1. wurtzite BeO (space group P63mc), Li on Be's site next to a vacancy of O, charge -1, atom: Be with 3 O at 1.66 to 1.69 Å, 1.6 Å from the defect: r2SCAN ΔSCF (remark: such values missed their lab check, which had only other elements) ΔBE(Be 1s) vs. defect-free bulk -1.37 eV
2. cubic InP (space group F4̄3m), selenium–beryllium defect pair (Se_P–Be_In), charge 0, atom: Be with 3 P at 2.21 Å and 1 Se at 2.47 Å, part of the defect: r2SCAN ΔSCF (remark: such values missed their lab check, which had only other elements; one k-point can split like atoms by about 0.3 eV) Be 1s XPS chemical shift vs. Be on the In site (q = -1) 0.65 eV
3. monoclinic Ga₂O₃, vacancy–beryllium defect pair (Vac_O–Be_Ga), charge -1, on the O site with 3 Ga at 1.84 to 1.94 Å and the Ga site with 6 O at 1.94 to 2.07 Å, atom: Be with 3 O at 1.58 to 1.61 Å, part of the defect: r2SCAN ΔSCF (remark: such values missed their lab check, which had only other elements) Be 1s XPS chemical shift vs. Be on the Ga site (q = -1) 0.61 eV